Computed values

1. La3Ni3Ir in Cmcm: r2SCAN meta-GGA calculated band gap with spin-orbit coupling 0.00 eV